Calculated properties

PET-OMat-S (machine-learned potential) run on Co3Ni2Cu [No. 164] finished: VRH shear modulus G = 87.26 GPa, E_VRH = 224.6 GPa, elastic constant C11 = 324.7 GPa, elastic constant C12 = 114.3 GPa, elastic constant C13 = 89.95 GPa, elastic constant C33 = 345.1 GPa
r2SCAN+D3(BJ) run on InAlPAs [No. 156] finished: VRH shear modulus G = 37.56 GPa, E_VRH = 96.29 GPa, elastic constant C11 = 126.2 GPa, elastic constant C12 = 51.07 GPa, elastic constant C13 = 38.17 GPa, elastic constant C33 = 155.5 GPa
SevenNet-0 (machine-learned potential) run on Ag2Cu3Al5 [No. 12] finished: VRH shear modulus G = 17.97 GPa, E_VRH = 50.76 GPa, Γ-point frequency of the computational cell's topmost phonon branch = 343.1 cm⁻¹
MACE-MPA-0 (machine-learned potential) run on ScInAlGaO6 [No. 146] finished: VRH shear modulus G = 82.24 GPa, E_VRH = 214.7 GPa, elastic constant C11 = 322.6 GPa, elastic constant C12 = 148.9 GPa, elastic constant C13 = 112.2 GPa, elastic constant C33 = 272.5 GPa
MACE-MPA-0+D3(BJ) (machine-learned potential) run on Ga4N3Cl3 [Cm] finished: VRH shear modulus G = 17.16 GPa, E_VRH = 44.32 GPa, polycrystalline Poisson's ratio ν (Hill average) = 0.291
PET-MAD-S 1.6 (machine-learned potential) run on In5As2Sb3 [No. 160] finished: VRH shear modulus G = 21.48 GPa, E_VRH = 56.02 GPa, elastic constant C11 = 80.21 GPa, elastic constant C12 = 31.94 GPa, elastic constant C13 = 29.10 GPa, elastic constant C33 = 87.73 GPa
PET-OMat-S (machine-learned potential) run on ScInGa2N4 [No. 6] finished: VRH shear modulus G = 68.66 GPa, E_VRH = 177.2 GPa, mixing energy relative to InGaN2 and ScGaN2 in the Pmn21 structure = 9.065 meV atom⁻¹
rigid-ion Morse (force field) run on SnGeSi6O16 [C2] finished: VRH shear modulus G = 26.57 GPa, E_VRH = 38.83 GPa, Γ-point frequency of the computational cell's topmost phonon branch = 1068 cm⁻¹, mixing energy relative to GeSi3O8 and SnSi3O8 in the C2 structure = 2.066 meV atom⁻¹
MACE-MPA-0 (machine-learned potential) run on Pb2Cd2SeS3 [No. 139] finished: VRH shear modulus G = 24.56 GPa, E_VRH = 63.55 GPa, Γ-point frequency of the computational cell's topmost phonon branch = 217.7 cm⁻¹, polycrystalline Poisson's ratio ν (Hill average) = 0.294, polycrystalline longitudinal elastic wave velocity vl = 3.516 km/s, transverse wave speed cT in a polycrystalline solid = 1.899 km/s
PET-OMat-S (machine-learned potential) run on CsKB6H6 [F-43m] finished: VRH shear modulus G = 5.99 GPa, E_VRH = 13.94 GPa, Γ-point frequency of the computational cell's topmost phonon branch = 2510 cm⁻¹, polycrystalline Poisson's ratio ν (Hill average) = 0.164, polycrystalline longitudinal elastic wave velocity vl = 2.768 km/s, transverse wave speed cT in a polycrystalline solid = 1.755 km/s
MACE-MPA-0+D3(BJ) (machine-learned potential) run on CaSn3Se3S [No. 221] finished: VRH shear modulus G = 21.06 GPa, E_VRH = 55.95 GPa, elastic constant C11 = 120.0 GPa, elastic constant C12 = 21.59 GPa, elastic constant C44 = 10.93 GPa, Γ-point frequency of the computational cell's topmost phonon branch = 180.2 cm⁻¹
PET-OMat-S (machine-learned potential) run on SnSi2CGe2 [No. 156] finished: VRH shear modulus G = 53.12 GPa, E_VRH = 130.7 GPa, elastic constant C11 = 158.0 GPa, elastic constant C12 = 43.12 GPa, elastic constant C13 = 36.19 GPa, elastic constant C33 = 178.4 GPa
PET-OMat-S (machine-learned potential) run on beta-alane finished: VRH shear modulus G = 31.84 GPa, E_VRH = 72.15 GPa, elastic constant C11 = 68.01 GPa, elastic constant C12 = 15.16 GPa, elastic constant C44 = 36.06 GPa
PET-OMat-S (machine-learned potential) run on Pt2GeSi [No. 11] finished: VRH shear modulus G = 50.21 GPa, E_VRH = 135.9 GPa
GFN1-xTB (tight binding) run on In5P3As2 [No. 8] finished: VRH shear modulus G = 20.27 GPa, E_VRH = 54.76 GPa, polycrystalline Poisson's ratio ν (Hill average) = 0.351, estimated Vickers hardness (empirical correlation) = 3.060 GPa
PBE run on CdPdO2 [No. 53] finished: VRH shear modulus G = 23.44 GPa, E_VRH = 66.17 GPa, polycrystalline Poisson's ratio ν (Hill average) = 0.412, polycrystalline longitudinal elastic wave velocity vl = 4.674 km/s, transverse wave speed cT in a polycrystalline solid = 1.811 km/s
PET-OMat-S (machine-learned potential) run on MgZn4S5 [R3m] finished: VRH shear modulus G = 30.07 GPa, E_VRH = 78.33 GPa, elastic constant C11 = 109.8 GPa, elastic constant C12 = 49.09 GPa, elastic constant C13 = 38.25 GPa, elastic constant C33 = 124.6 GPa
PET-OMat-S (machine-learned potential) run on Pd2Ni3 [No. 71] finished: VRH shear modulus G = 61.42 GPa, E_VRH = 165.5 GPa
PBE+D3(BJ) run on Sb2Cl3I3 [No. 157] finished: VRH shear modulus G = 5.97 GPa, E_VRH = 15.14 GPa, elastic constant C11 = 28.84 GPa, elastic constant C12 = 9.69 GPa, elastic constant C13 = 3.20 GPa
Stillinger-Weber (force field) run on Hg4S2SeTe [Cm] finished: VRH shear modulus G = 19.04 GPa, E_VRH = 51.28 GPa, polycrystalline Poisson's ratio ν (Hill average) = 0.347, polycrystalline longitudinal elastic wave velocity vl = 3.182 km/s, transverse wave speed cT in a polycrystalline solid = 1.540 km/s, Debye temperature (elastic) = 170.2 K
PET-OMAD-S (machine-learned potential) run on Mg6Se2STe3 [P-62m] finished: VRH shear modulus G = 25.18 GPa, E_VRH = 65.76 GPa, Γ-point frequency of the computational cell's topmost phonon branch = 332.6 cm⁻¹, mixing energy relative to Mg2STe and Mg2SeTe in the P-6m2 structure = -0.003 meV atom⁻¹, polycrystalline Poisson's ratio ν (Hill average) = 0.306, polycrystalline longitudinal elastic wave velocity vl = 4.517 km/s
SevenNet-0 (machine-learned potential) run on SrCaMg2O8 [No. 2] finished: VRH shear modulus G = 33.14 GPa, E_VRH = 87.14 GPa, Γ-point frequency of the computational cell's topmost phonon branch = 882.9 cm⁻¹, mixing energy relative to CaMgO4 and SrMgO4 in the P21/c structure = -3.798 meV atom⁻¹, polycrystalline Poisson's ratio ν (Hill average) = 0.315, polycrystalline longitudinal elastic wave velocity vl = 5.870 km/s
MACE-MPA-0 (machine-learned potential) run on BaSrZrRuO6 [No. 8] finished: VRH shear modulus G = 59.28 GPa, E_VRH = 153.6 GPa, Γ-point frequency of the computational cell's topmost phonon branch = 620.1 cm⁻¹, mixing energy relative to Ba2ZrRuO6 and Sr2ZrRuO6 in the C2/m structure = 7.684 meV atom⁻¹, polycrystalline Poisson's ratio ν (Hill average) = 0.296, polycrystalline longitudinal elastic wave velocity vl = 5.796 km/s
PET-OMAD-S+D3(BJ) (machine-learned potential) run on In2AlGaP2As2 [No. 42] finished: VRH shear modulus G = 31.54 GPa, E_VRH = 82.35 GPa, mixing energy relative to InGaPAs and InAlPAs in the Pmm2 structure = 1.055 meV atom⁻¹, polycrystalline Poisson's ratio ν (Hill average) = 0.305, estimated Vickers hardness (empirical correlation) = 4.763 GPa, polycrystalline longitudinal elastic wave velocity vl = 4.848 km/s
MACE-MPA-0 (machine-learned potential) run on LaY3P4 [I4/mmm] finished: VRH shear modulus G = 56.66 GPa, E_VRH = 138.7 GPa, elastic constant C11 = 188.0 GPa, elastic constant C12 = 30.60 GPa, elastic constant C13 = 31.19 GPa, elastic constant C33 = 191.2 GPa
SevenNet-l3i5 (machine-learned potential) run on VPd3Ni2Si3 [No. 38] finished: VRH shear modulus G = 41.18 GPa, E_VRH = 114.9 GPa, polycrystalline Poisson's ratio ν (Hill average) = 0.395, polycrystalline longitudinal elastic wave velocity vl = 5.469 km/s, transverse wave speed cT in a polycrystalline solid = 2.276 km/s, Debye temperature (elastic) = 323.8 K
PBE+D3(BJ) run on Sb6SeTe8 [Cm] finished: VRH shear modulus G = 24.61 GPa, E_VRH = 61.10 GPa, polycrystalline Poisson's ratio ν (Hill average) = 0.241
PET-OMAD-S (machine-learned potential) run on Hf5Zr3C2N6 [No. 6] finished: VRH shear modulus G = 151.7 GPa, E_VRH = 377.6 GPa, Γ-point frequency of the computational cell's topmost phonon branch = 640.2 cm⁻¹, mixing energy relative to Hf4CN3 and Zr4CN3 in the R-3m structure = 0.887 meV atom⁻¹, polycrystalline Poisson's ratio ν (Hill average) = 0.244, polycrystalline longitudinal elastic wave velocity vl = 6.311 km/s
EAM (force field) run on FePd2Ni4 [No. 12] finished: VRH shear modulus G = 45.72 GPa, E_VRH = 124.6 GPa, polycrystalline Poisson's ratio ν (Hill average) = 0.363, polycrystalline longitudinal elastic wave velocity vl = 4.673 km/s, transverse wave speed cT in a polycrystalline solid = 2.167 km/s, Debye temperature (elastic) = 315.1 K
MACE-MPA-0+D3(BJ) (machine-learned potential) run on Bi2Sb2Se3Te3 [No. 6] finished: VRH shear modulus G = 16.08 GPa, E_VRH = 41.13 GPa, polycrystalline Poisson's ratio ν (Hill average) = 0.279
MEAM (force field) run on PdNi2 [No. 164] finished: VRH shear modulus G = 72.11 GPa, E_VRH = 191.7 GPa, elastic constant C11 = 308.5 GPa, elastic constant C12 = 142.2 GPa, elastic constant C13 = 118.2 GPa, elastic constant C33 = 311.1 GPa
MACE-MPA-0 (machine-learned potential) run on CoNiGeSi [No. 4] finished: VRH shear modulus G = 72.09 GPa, E_VRH = 191.3 GPa, polycrystalline Poisson's ratio ν (Hill average) = 0.327, polycrystalline longitudinal elastic wave velocity vl = 6.025 km/s, transverse wave speed cT in a polycrystalline solid = 3.055 km/s, Debye temperature (elastic) = 448.6 K